First-principles data

Task: estimate the HSE06 result for an aluminum vacancy defect paired with zirconium substituting for aluminum in wurtzite AlN (charge +1, spin 3/2, about Cs symmetry, nucleus: Al with 4 N at 1.85 to 1.89 Å, 3.83 Å from the atom with the most spin, mean of 2 alike) (remark: the ground state is unsure; the isotropic part lacks core polarization).
Answer: smallest-magnitude principal component of A(²⁷Al) -7.67 MHz, intermediate-magnitude principal value of the ²⁷Al hyperfine tensor -9.08 MHz and largest-magnitude principal component of A(²⁷Al) -9.29 MHz

Q: What does HSE06 give for nitrogen substituting for oxygen paired with aluminum substituting for yttrium in cubic O₃Y₂ (charge 0, spin 1/2, on the Y site with 6 O at a mean 2.28 Å, about C1 symmetry, nucleus: Al with 3 O at 1.84 to 1.88 Å and 1 N at 1.95 Å, part of the defect, 1.95 Å from the atom with the most spin) (remark: the isotropic part lacks core polarization)?
A: The smallest-magnitude principal component of A(²⁷Al) is -34.2 MHz, the intermediate-magnitude principal value of the ²⁷Al hyperfine tensor is -35.1 MHz and the largest-magnitude principal component of A(²⁷Al) is -36.7 MHz.

Q: What does HSE06 give for interstitial nickel in alpha-Al₂O₃ (R3̄c, #167) (charge +3, spin 1/2, about Ci symmetry, nucleus: Al with 6 O at 1.82 to 2.06 Å, 3.72 Å from the atom with the most spin, mean of 2 alike) (remark: the isotropic part lacks core polarization)?
A: The smallest-magnitude principal component of A(²⁷Al) is 1.65 MHz, the intermediate-magnitude principal value of the ²⁷Al hyperfine tensor is 1.79 MHz and the largest-magnitude principal component of A(²⁷Al) is 4.50 MHz.